First-principles data

baddeleyite (ZrO2), Ga_Zr–C_O pair, charge state +1, 3-fold coordinated O site, C1 symmetry | HSE06 at r²SCAN's lattice (remark: the structure may be metastable in r2SCAN) | ⟨d(C–O)⟩ over 2 O neighbors of the defect C: 1.422 Å